Computed values

CuSi3 (R-3m, no. 166); r2SCAN; average volume per atom 17.8 Å^3/atom
1T-TiSe2 (P-3m1); r2SCAN+rVV10; bulk modulus B0 37 GPa
WOs7 (P-6m2, no. 187); the RPA on the bulk modulus (on r2SCAN's orbitals); random phase approximation (RPA) bulk modulus B 395 GPa
NaCo2F6 (P312); r2SCAN+U; ΔEf -2.42 eV per atom
Mn2Pd3S6 (Pmma, no. 51); r2SCAN; bulk modulus B0 46 GPa
Sm16AsS15 (Pmmm); r2SCAN; average volume per atom 22.9 Å^3/atom
MgPNS2 (R-3); r2SCAN+rVV10; ρ_calc 2.40 g/cm3; energy relative to competing phases 140 meV atom⁻¹; cohesive energy 4.10 eV per atom
Ti3Ru2Os2Sb2 (R-3m, no. 166); r2SCAN; bulk modulus B0 55 GPa
YZrAsS5 (Pna21, no. 33); r2SCAN+rVV10; ρ_calc 4.27 g/cm3; energy relative to competing phases 57 meV atom⁻¹; cohesive energy 5.05 eV per atom
Cu2HgSn2O4 (C2/m, no. 12); r2SCAN+rVV10; ρ_calc 8.71 g/cm3; energy relative to competing phases 76 meV atom⁻¹; cohesive energy 4.26 eV per atom; density of states at the Fermi energy 0.10 per eV per atom
FeScRuO5 (I4/mmm, no. 139); r2SCAN+U; ρ_calc 4.63 g/cm3; energy relative to competing phases 282 meV atom⁻¹
CrGeI4 (P2/m, no. 10); r2SCAN+rVV10 (remark: the magnetic order is undecided); net magnetic moment μ 0.00 Bohr magnetons per atom